Task: estimate the HSE06@PBE result for a (010)-oriented Ge$_2$SiN$_4$ surface in P2$_1$/m (6.0 Å film).
Answer: calculated minimum direct band gap 2.590 eV